Simulation summary

r2SCAN+rVV10 gives monoclinic Bi2 K3 S6 Y1 [C2/m, no. 12] a CBM effective mass of 0.63 m0.

r²SCAN gives tetragonal Al1 H6 Mg1 Na1 [P42nm, no. 102] a mh* (ab plane) of 1.5 m0 and a hole effective mass along the c axis of 27 m0.

r²SCAN gives cubic Cr1 S1 Sb1 [P213, no. 198] an electron DOS effective mass of 3.2 m0, a conduction band effective density of states Nc at room temperature of 1.4e+20 cm^-3, an energy separation to the next conduction band of the same spin of 0.00 eV, an energy offset to the CBM of the other spin channel of 0.46 eV, a hole eff. mass of 0.87 m0 and a DOS effective mass m*_DOS (holes) of 3.0 m0.

r2SCAN+rVV10 predicts that triclinic C12H16CoN6O2S2 [P-1, no. 2] has an average QTAIM atomic volume of Co of 8.9 Å^3, an average QTAIM atomic volume of C of 9.6 Å^3, an average QTAIM atomic volume of O of 17.4 Å^3, an average QTAIM atomic volume of N of 15.3 Å^3, an average QTAIM atomic volume of H of 5.3 Å^3 and an average QTAIM atomic volume of S of 30.7 Å^3.

r²SCAN gives orthorhombic C7 Re2 Sc5 [Cmmm, no. 65] an elastic stiffness C44 of 135 GPa, an elastic stiffness C55 of 77.8 GPa and an elastic stiffness C66 of 97.0 GPa.

r²SCAN gives tetragonal Sb2 Sc2 Y1 Zr1 [I4mm, no. 107] a DOS(EF) (with SOC) of 0.79 per eV per atom.

r²SCAN predicts that monoclinic S5 Se2 Y5 [C2/m, no. 12] has a calculated Eg of 0.0 eV.

r²SCAN gives Ba2LaMg [P4mm] a plasma frequency of 1.69 eV, a vF,rms of 2.38 ×10⁵ m/s, a ρ·λ of 46.7 ×10⁻¹⁶ Ω m², a lowest plasma frequency ωp of 0.95 eV, a maximum plasma frequency of 1.95 eV and a figure of merit ρλ along the optimal transport axis of 35.7 ×10⁻¹⁶ Ω m².

r²SCAN gives BaSr10Ca6 [P-31m] a partial DOS of Ba 5d states at EF per eV and Ba atom of 1.26, a partial DOS of Sr 4d states at EF per eV and Sr atom of 0.74 and a partial DOS of Ca 3d states at EF per eV and Ca atom of 0.51.

r²SCAN gives the 193Ir Mössbauer spectrum of La2IrCu [P21/m] a chemical isomer shift of Ir relative to iridium metal of 2.43 mm/s.

r2SCAN+U gives monoclinic Ba1 Co1 F6 Zn1 [C2/c, no. 15] a cobalt site moment of 2.64 μB.

r2SCAN+rVV10 predicts that tetragonal Bi4 Pd3 Rh1 Sr2 [P-4m2, no. 115] has a plasma frequency of 4.09 eV, a vF,rms of 5.37 ×10⁵ m/s, a ρ·λ of 17.0 ×10⁻¹⁶ Ω m², a lowest plasma frequency ωp of 1.64 eV, a maximum plasma frequency of 4.87 eV and a figure of merit ρλ along the optimal transport axis of 12.0 ×10⁻¹⁶ Ω m².